Calculated properties

Ir(111), with a quarter layer of O in fcc hollows (2×2), C atom (bonded to 3 H and N; C-N 1.46 Å) of intact adsorbed SiMe3(NMe2), coverage 0.98 per nm² by r²SCAN ΔSCF on r²SCAN+rVV10 geometries (remark: not checked against measurements; at best metastable, as a reacted form is lower) -> C 1s BE shift from C attached to 3 H and one N in TMSDMA vapor, after addition of the adsorbate-free substrate's work function -0.16 eV, initial-state contribution to the C 1s core-level shift relative to C bonded to 3 H and N in gas-phase SiMe3(NMe2), with the work function of the adsorbate-free surface added 1.70 eV, final-state contribution to the C 1s core-level shift relative to C bonded to 3 H and N in gas-phase SiMe3(NMe2) (work function of the adsorbate-free surface added) -1.86 eV
monoclinic IGZO (P2/m), N_O-V_In associate, ordered cation distribution, stable (not metastable) configuration for each charge state by HSE06 (remark: the supercell may bias an open shell's anisotropy; not checked against measurements) -> lowest principal value of the elastic dipole tensor for q = +1, EF = E_VBM (positive = expansive) -3.5 eV, middle eigenvalue of the elastic dipole tensor, charge state +1, EF at the valence band maximum (positive for lattice expansion) 7.3 eV, maximum eigenvalue of the elastic dipole tensor Pij for q = +1 and EF = E_VBM (positive = expansive) 14.0 eV
cubic diamond (carbon), H_C defect, q = 0, 1 unpaired e⁻, off-site H, n_def = 1 × 10²⁰ cm⁻³ by r²SCAN + T-matrix and Boltzmann transport (remark: this method missed its lab check; leaves out scattering by the defect's spin or reorientation) -> phononic thermal conductivity kph at 200 K 1370 W m⁻¹ K⁻¹, phononic thermal conductivity kph at 400 K 547 W m⁻¹ K⁻¹, phononic thermal conductivity kph at 600 K 441 W m⁻¹ K⁻¹
cubic silicon (Fd-3m), interstitial Cu at the (111) extrinsic stacking fault, charge state +1, relative to its most stable bulk site by r²SCAN (VASP) (remark: not checked against measurements; the reference site may not be converged) -> site energy ΔE for 6-fold Si coordination, 12.6 Å from the central plane of the planar defect 0.074 eV, site energy ΔE for 4-fold Si coordination, 15.3 Å from the central plane of the planar defect 0.000 eV, site energy ΔE for 6-fold Si coordination, 15.7 Å from the central plane of the planar defect 0.071 eV
Ru(CH3C(O)CHC(CH2)O)(acac)2 adsorbed on Ru(0001) precovered with 15.7 Si per nm², 1.59 nm² cell, acac: acetylacetonate by optB88-vdW//rev-vdW-DF2 (remark: the same calculation in rev-vdW-DF2 missed its lab check on clean surfaces; the search may have missed a lower arrangement of the layer) -> formation energy referenced to solid Ru and gas-phase CH4, H2O and H2 13.21 eV
zinc blende GaN with Mg on 8.33% of the cation sites and Si on 8.33% of the cation sites, stress-free, one quasi-random Ga40Mg4Si4N48 cell by r2SCAN (remark: the same calculation in HSE06 missed its lab check) -> theoretical band gap Eg (counting any defect levels) 2.11 eV
a-Al2O3 with an OH site density of 7.2 sites/nm², reaction WF6 → WF5* + F* at a full inhibitor layer of acetic acid (bound by AcOH + OH* → C2H3O2* + H2O; 5.4 per nm²), less one molecule per cell,, supercell area 1.11 nm², p_gas = 10 Pa by transition-state theory on rev-vdW-DF2//r²SCAN+rVV10 (remark: not checked against measurements; a higher saddle may lie on the way; a surface atom is drawn up, over an unknown barrier; from a constrained structure, not a true saddle; one patch of a glass that a learned potential made; the reference layer relaxed to a lower form; the slab has a lower form; the top may be a constrained point on the way into the layer; with estimated vibrations) -> log10 of the first-order rate constant for reaction of the adsorbed species, in s⁻¹, at 400 °C -8.5
subsurface interstitial H under the Al(111) surface, 2.0 H atoms/nm², most stable site 2.15 to 4.3 Å deep by rev-vdW-DF2 -> vertical offset of H above the highest atoms of the clean substrate -2.98 Å, H–Al nearest-neighbour distance 1.88 Å, Bader charge on H -1.09 e
a free-standing (010) film of 6 cation layers cut from monoclinic (P21/c) Hf0.5Zr0.5O2, Hf and Zr in alternate planes, with 2 H2O taken up on each face per 27 Å² cell by PBEsol on r²SCAN+rVV10 geometries (remark: not checked against measurements; sensitive to the arrangement of H) -> magnitude of the vacuum-level step across the film 0.02 eV
α-cristobalite SiO2(101) at a hydroxyl coverage of 4.9 nm⁻² (one OH per silanol Si), reaction O-SiH2I* + NH2 → O-SiHI* + NH3 (hydrogen abstraction by a radical; following O-H* + SiH2I2 → O-SiH2I* + HI; the grafted Si is bonded to one O of the surface), simulation cell of area 1.63 nm² by HSE06-D3(BJ)//r²SCAN+rVV10 (remark: not checked against measurements; depends by tenths of an eV on whether the radical is hydrogen-bonded; depends on whether the radical takes a hydrogen bond) -> Ea (from the adsorbed state) 0.11 eV, E(TS) − E(separated reactants) -0.48 eV, reverse activation energy relative to the adsorbed products 1.16 eV, effective activation barrier E_eff (maximum height of any state above any preceding state, desorption included) 0.67 eV
the reaction SiH2CH3* → SiHCH3* + H* on Si-terminated IrSi(011) (axes b < a < c) by rev-vdW-DF2 (remark: this method missed its lab check; no saddle was found on the path) -> E_max(proposed path) − E(adsorbed reactant) 0.28 eV
N_O in amorphous In-Ga-Zn-O (In:Ga:Zn = 3:1:2), at an O position whose bonds to In were 2.10, 2.18, 2.21 and 2.27 Å long before the defect was created by DD-PBE0 (remark: a learned potential made the glass; not checked against measurements, and a related check on crystals missed; a single hole may be bound too weakly; one site in one model; includes a lasting rearrangement of the glass) -> effective two-electron correlation energy (U_eff) -0.30 eV